DFT results

SiO₂(101) (α-cristobalite, single SiOH: 4.9 nm⁻²), C atom (in C6H17N2OZr; bonded to 2 H, N and C; one of 2 alike) of the adsorbed product of the step O-Zr(NEtMe)3* + H2O → O-Zr(NEtMe)2(OH)* + HNEtMe (earlier: Zr(NEtMe)4 binds at O-H and loses NEtMe as HNEtMe), surface coverage 0.61 nm⁻²; HSE06 ΔSCF on r2SCAN+rVV10 geometries (remark: not checked against measurements; the product may have lower forms); core-level C 1s binding-energy shift (relative to C bonded to 2 H, N and C in gaseous Zr(NEtMe)4) -0.16 eV
(0001) surface of ruthenium with every fcc hollow occupied by one hydrogen atom, C atom (bonded to 3 H and C) of intact adsorbed BuNH2, surface coverage 0.99 nm⁻²; RPBE ΔSCF on r2SCAN+rVV10 geometries (remark: not checked against measurements; the hole is probably overscreened in this small cell); core-level C 1s binding-energy shift (relative to C bonded to 3 H and C in gaseous BuNH2, after adding the adsorbate-free surface's work function) -0.55 eV